Simulation summary

1. entrance-channel complex of the gas-phase WOF4 + AlCl3 → WOClF3 + AlCl2F exchange reaction, singlet: PBE0-D3(BJ)//ωB97X-D3(BJ) (remark: not checked against measurements) enthalpy relative to the separated reactants at 298 K -73.0 kJ/mol
2. gas-phase dissociative electron attachment e⁻ + In(NMe2)2 → In(NMe2)⁻ + NMe2: PBE0-D3(BJ)//ωB97X-D3(BJ) (remark: not checked against measurements) 0 K thermochemical threshold energy 0.36 eV
3. alpha-quartz SiO2 (P3221), C on Si's site next to interstitial O, charge +1, spin 1/2, about C1 symmetry, nucleus: Si with 4 O at 1.59 to 1.71 Å, 2.44 Å from the atom with the most spin: PBEsol on HSE06 geometries site spin magnetisation (Voronoi-cell integration) 0.006 electrons
4. breaking of the Y-O bond in a cluster model of Y2O3, Y(OH)F(H2O)-OY(OH)2(H2O), on reaction with HF in the aqueous phase, 3 further explicit waters, etchant at 1 mol/L, a path on which the metal first binds the new group: ωB97M-V/SMD//B3LYP-D4 (remark: this method missed its lab check; another path, with a much lower barrier, may be taken instead; the metal has fewer neighbors than in many solids, so may react far more easily than its film; the metal may hold too few waters; ωB97M-V's barriers on metals are below measured ones; forms with a further bridge, which can be much lower, were left out) ΔG‡ at 25 °C (maximum rise in G from the reactants or any prior minimum) 44.7 kJ/mol, log₁₀(k_TST/s⁻¹) per bond (25 °C, [etchant] = 1 M) 5.0